Computed values

Compound; Space group; Functional; Absorption of a small sphere in water (400 to 700 nm) [μm²/μm³]; Absorption of a small sphere in water (700 to 1350 nm) [μm²/μm³]
tetragonal Sn3ZnMg4; P4/mmm, tetragonal; DFT (r2SCAN); 9.1; 1.4
trigonal PtPd2Mg6; P-3m1, trigonal; DFT (r2SCAN); 24; 3.3
orthorhombic Zn3Ti2Zr3; Immm, orthorhombic; DFT (r2SCAN); 13; 4.5
CaCuIn5; P4/mmm; DFT (r2SCAN); 12; 2.8
orthorhombic ordered Mg0.6Zn0.4; Immm, orthorhombic; DFT (r2SCAN); 6.7; 2.4
FeCo3Al2; P4/mmm; DFT (r2SCAN); 13; 5.5
tetragonal Rh2VTa; P4/mmm, tetragonal; DFT (r2SCAN); 9.5; 4.2
CrFeIr; P-6m2; DFT (r2SCAN); 7.5; 2.4
hexagonal AuZr3C2; P63/mmc, hexagonal; DFT (r2SCAN); 15; 6.0
LaPt2Sb2; P21/m; DFT (r2SCAN); 16; 7.4
LaFe2Ge2; I4/mmm; DFT (r2SCAN); 16; 6.1
Zr2Cu; I4/mcm; DFT (r2SCAN); 18; 3.7
orthorhombic BiSnTi; Fddd, orthorhombic; DFT (r2SCAN); 10; 4.0
L21 GaNbRu2; -; DFT (r2SCAN); 4.0; 1.4
Sr2Pt3Zn4Sn; P-4m2; DFT (r2SCAN); 20; 5.6
SrMgIn; C2/m; DFT (r2SCAN); 20; 4.8
ZrPt2Au; I4/mmm; DFT (r2SCAN); 8.8; 3.6
hexagonal Sc2AsS; P63/mmc, hexagonal; DFT (r2SCAN); 14; 14
trigonal Zn2Au4Mg2Ba3; P-3m1, trigonal; DFT (r2SCAN); 29; 5.6
orthorhombic ZnIr2RhMg2Y3; Amm2, orthorhombic; DFT (r2SCAN); 15; 4.3
monoclinic ruthenium monosilicide; P21/c, monoclinic; DFT (r2SCAN); 8.1; 5.2
monoclinic Sn2InGeTe4; P2/m, monoclinic; r2SCAN+rVV10; 8.8; 2.6
cubic TlTi3N; Pm-3m, cubic; DFT (r2SCAN); 12; 5.5
monoclinic Sn3Rh4Te; Pm, monoclinic; DFT (r2SCAN); 13; 3.9